DFT results

| Compound | Space group | System | Functional | Remark | Result |
|---|---|---|---|---|---|
| diamond cubic Si | - | gold on a lattice site adjacent to a native silicon interstitial, N↑ − N↓ equivalent to 1 μB at q = 0 and 0 μB at q = -1, higher-lying local minimum at q = -1 | HISS | it has rearranged away from the named sites; one charge is never the lowest (negative U); such values missed their lab check | Franck–Condon shift d_FC in charge state 0, from the geometry of charge state -1 0.01 eV; S (q = 0, from the q = -1 geometry) 0.23; effective phonon energy at charge 0, 0/-1 configuration coordinate 36 meV; Franck–Condon shift d_FC in charge state -1, from the geometry of charge state 0 0.01 eV; S (q = -1, from the q = 0 geometry) 0.22; effective phonon energy at charge -1, 0/-1 configuration coordinate 35 meV |
| zinc-blende AlAs | F-43m | Ti on Al's site, net spin 0 μB at charge +1 and 1 μB at charge 0 | r2SCAN | such values missed their lab check | Franck–Condon shift d_FC in charge state +1, from the geometry of charge state 0 0.15 eV; S (q = +1, from the q = 0 geometry) 5.3; effective phonon energy at charge +1, +1/0 configuration coordinate 26 meV; Franck–Condon shift d_FC in charge state 0, from the geometry of charge state +1 0.15 eV; S (q = 0, from the q = +1 geometry) 5.3; effective phonon energy at charge 0, +1/0 configuration coordinate 26 meV |
| wurtzite AlN | P6_3mc | magnesium substitutional on aluminum adjacent to an aluminum monovacancy, M_tot = 3 μ_B at q = -1, M_tot = 2 μ_B at q = -2 | r2SCAN | the spin is unsure; the pair isn't bound at some charges; such values missed their lab check | Franck–Condon shift d_FC in charge state -1, from the geometry of charge state -2 0.52 eV; S (q = -1, from the q = -2 geometry) 7.5; effective phonon energy at charge -1, -1/-2 configuration coordinate 55 meV; Franck–Condon shift d_FC in charge state -2, from the geometry of charge state -1 0.52 eV; S (q = -2, from the q = -1 geometry) 7.1; effective phonon energy at charge -2, -1/-2 configuration coordinate 60 meV |
| ordered Hf0.5Zr0.5O2 | Pc | scandium substitutional on hafnium adjacent to an oxygen monovacancy, on the O sublattice with 2 Hf and 1 Zr neighbours, average bond length 2.11 Å, total magnetization 1 μB for q = -2 and 0 μB for q = -3, in a metastable structure at q = -2 | HSE06 | the pair isn't bound at some charges; such values missed their lab check | Franck–Condon shift d_FC in charge state -2, from the geometry of charge state -3 0.91 eV; S (q = -2, from the q = -3 geometry) 35; effective phonon energy at charge -2, -2/-3 configuration coordinate 20 meV; Franck–Condon shift d_FC in charge state -3, from the geometry of charge state -2 0.83 eV; S (q = -3, from the q = -2 geometry) 27; effective phonon energy at charge -3, -2/-3 configuration coordinate 23 meV |
| m-HfO2 | - | barium substitutional on hafnium adjacent to a tantalum substitutional on hafnium, M_tot = 0 μ_B at q = -1, M_tot = 1 μ_B at q = -2 | HISS | such values missed their lab check | Franck–Condon shift d_FC in charge state -1, from the geometry of charge state -2 1.05 eV; S (q = -1, from the q = -2 geometry) 28; effective phonon energy at charge -1, -1/-2 configuration coordinate 31 meV; Franck–Condon shift d_FC in charge state -2, from the geometry of charge state -1 1.03 eV; S (q = -2, from the q = -1 geometry) 28; effective phonon energy at charge -2, -1/-2 configuration coordinate 30 meV |
| zinc-blende Si0.5Ge0.5 | F-43m | silicon monovacancy adjacent to interstitial hydrogen, chemically ordered alloy, total spin moment of 0 μ_B in the +1 charge state and 1 μ_B in the 0 charge state | DD-r2SCAN | such values missed their lab check | Franck–Condon shift d_FC in charge state +1, from the geometry of charge state 0 0.10 eV; S (q = +1, from the q = 0 geometry) 11; effective phonon energy at charge +1, +1/0 configuration coordinate 9 meV; Franck–Condon shift d_FC in charge state 0, from the geometry of charge state +1 0.06 eV; S (q = 0, from the q = +1 geometry) 6.5; effective phonon energy at charge 0, +1/0 configuration coordinate 9 meV |
| ordered AlSb0.75As0.25 | P-43m | interstitial palladium, ordered phase of the alloy | DD-RSH-CAM | a lower state may be missing; unreliable, as a larger cell changes the relaxation energy greatly; this method missed its lab check on levels | E_rel (e⁻ capture at q = +1) 0.16 eV |
| zinc-blende GaAs | - | interstitial ruthenium, M_tot = 1 μ_B at q = +1, M_tot = 2 μ_B at q = 0 | HISS | such values missed their lab check | Franck–Condon shift d_FC in charge state +1, from the geometry of charge state 0 0.20 eV; S (q = +1, from the q = 0 geometry) 14; effective phonon energy at charge +1, +1/0 configuration coordinate 14 meV; Franck–Condon shift d_FC in charge state 0, from the geometry of charge state +1 0.19 eV; S (q = 0, from the q = +1 geometry) 13; effective phonon energy at charge 0, +1/0 configuration coordinate 14 meV |